DFT results

Fe2Co (Fmmm) / MEAM (force field) / volume per atom 11.5 Å3/atom
rock-salt CsCl (0 0 1) surface (Fm-3m), t_film = 6.9 Å / DFT (PBE) / calculated VBM–CBM gap 4.70 eV; vs expt.: bulk CsCl (CsCl type, Pm-3m): band gap 8.3 eV (mostly low-temperature values)
Ge2SbAlS5 (P3m1), atomically thin sheet, 1 ML / HSE06@PBE / calculated lowest direct band-gap energy E_dir 1.124 eV
BiBr3 (P-31m), atomically thin sheet, 2-layer / PBE+D3(BJ) / E_vac − E_VBM 7.10 eV
SiSSe (P3m1), atomically thin sheet, 1 ML / DFT-LDA (remark: doubtful) / E_vac − E_VBM 5.92 eV
Li2TaNbO6 (R3), neutral Li vacancy (site 2 of 2), 40-atom cell / SCAN / net spin magnetisation per cell 1 μ_B / maximum local spin moment 0.125 μ_B
MgZnO2 (P4/mmm), (110) surface, 17.0 Å film / DFT-LDA / E_vac − E_VBM 4.86 eV
ordered Al0.25Ga0.75P (P-43m) / r2SCAN meta-GGA / Γ-point frequency of the computational cell's topmost phonon branch 433.1 1/cm / E_mix (ref. AlP and GaP, both F-43m) 2.672 meV/atom